Calculated properties

Within HISS, self-trapped holes (peroxide, charge state +2) in amorphous In-Ga-O (In:Ga = 2:1) (on atoms within a few angstroms of one oxygen site at the valence band top, originally bonded to gallium at 1.82 Å and indium at 2.11 and 2.25 Å) (remark: a learned potential made the glass; not checked against measurements, and a related check on crystals missed; a single hole may be bound too weakly; one site in one model) is found to have a U_eff of -0.72 eV.
Within HISS, a Si dangling bond (backed by two O and one Si) near the interface of SiO2 on Si(111) (1.4 Å into the amorphous SiO2 from interface 1) (remark: one site in one model; the same calculation in HSE06 missed its lab check) is found to have an effective correlation energy U for defect charge q = 0 of 1.23 eV.
Within HSE06, a substitutional nitrogen impurity (N_O) in low-density (5.24 g cm⁻³) amorphous InGaZnO₄ (at an O site with original bond lengths of 1.80 and 1.87 Å (Ga–O) and 1.95 Å (Zn–O)) (remark: a learned potential made the glass; not checked against measurements, and a related check on crystals missed; a single hole may be bound too weakly; one site in one model) is found to have a U_eff of 0.89 eV.
Within HISS, interstitial O near the interface of amorphous SiO2 on amorphous InGaZnO4 (model 2) (1.1 Å into the amorphous InGaZnO4 from interface 2, bonded to 2 In + 1 Zn at charge +2, bonded to 2 In + 1 Zn at charge -2) (remark: one site in one model; the defect moves or rebonds away from this site; not converged with the cell's size; the same calculation in HSE06 missed its lab check) is found to have an effective correlation energy U for defect charge q = 0 of 1.04 eV and an effective correlation energy U for defect charge q = -1 of -0.66 eV.